- amorphous Tb0.7B0.3O1.5 on GaN: dielectric-dependent PBE0 (remark: a learned potential made the glass; 4f levels left out) calculated insulator band gap 6.337 eV
- InAs on (001) GaSb with P substitution for Sb at the interface, 1.33 × 10¹⁴ atoms per square centimeter: DFT (r2SCAN) energy at the Sb site in bulk GaSb relative to the main interface site 0.12 eV, energy for Sb-site substitution in the seventh GaSb atomic plane with respect to the main interfacial site 0.12 eV, energy relative to the main interface site (Sb site, third atomic layer of GaSb) 0.12 eV, relative energy when substituting for Sb in the first GaSb atomic layer (main interface site = 0) 0.00 eV
- interface of Cd₀.₆₂₅Mg₀.₃₇₅S₀.₄₃₇₅Se₀.₅₆₂₅ with Hg₀.₅Zn₀.₂₅Cd₀.₂₅S₀.₁₈₇₅Se₀.₈₁₂₅, pseudomorphic on InP(001): HSE06 + spin-orbit coupling conduction-band edge of Hg₀.₅Zn₀.₂₅Cd₀.₂₅S₀.₁₈₇₅Se₀.₈₁₂₅ above that of Cd₀.₆₂₅Mg₀.₃₇₅S₀.₄₃₇₅Se₀.₅₆₂₅ -0.921 eV, valence-band edge of Cd₀.₆₂₅Mg₀.₃₇₅S₀.₄₃₇₅Se₀.₅₆₂₅ above that of Hg₀.₅Zn₀.₂₅Cd₀.₂₅S₀.₁₈₇₅Se₀.₈₁₂₅ -0.676 eV, calculated bandgap of Cd₀.₆₂₅Mg₀.₃₇₅S₀.₄₃₇₅Se₀.₅₆₂₅ 2.324 eV, calculated bandgap of Hg₀.₅Zn₀.₂₅Cd₀.₂₅S₀.₁₈₇₅Se₀.₈₁₂₅ 0.728 eV
- Ni2P on 4H-SiC(000-1): r2SCAN with HSE06 band edges (remark: this method failed its lab check) n-type Schottky barrier 1.74 eV, p-type Schottky barrier 1.40 eV